DFT results

MgWS$_4$ in P2/c, -4.5% biaxial strain in (100), no Poisson relaxation / PET-MAD-S 1.6 (machine-learned potential) / lowest ω$_{opt}$(Γ) (< 0 if imaginary) 55.54 1/cm
Cs$_2$K$_2$OCl$_2$ in I4/mmm / DFT (PBEsol) / lowest ω$_{opt}$(Γ) (< 0 if imaginary) 34.81 1/cm / one-third of the trace of the high-frequency dielectric tensor 2.802 / n$_∞$ (orientational average) 1.674
Sn$_4$SiGe$_5$ in Imm2, -3% biaxial strain in (010), no Poisson relaxation / MACE-MPA-0 (machine-learned potential) / lowest ω$_{opt}$(Γ) (< 0 if imaginary) 32.92 1/cm
Zn4S3Se in P-4m2, at 8 GPa / CHGNet 0.3.0 (machine-learned potential) / lowest ω$_{opt}$(Γ) (< 0 if imaginary) 55.53 1/cm
Mg$_2$Co$_3$As in R$\bar{3}$m / DFT (PBEsol) / lowest ω$_{opt}$(Γ) (< 0 if imaginary) 131.9 1/cm
Ti$_3$TaO in Pm$\bar{3}$m / vdW-DF-cx / lowest ω$_{opt}$(Γ) (< 0 if imaginary) 181.3 1/cm
Rh2FeAl in P4/mmm / DFT (PBEsol) / lowest ω$_{opt}$(Γ) (< 0 if imaginary) 126.5 1/cm
CuIn4Sb in C2/m / DFT (PBEsol) / lowest ω$_{opt}$(Γ) (< 0 if imaginary) -29.50 1/cm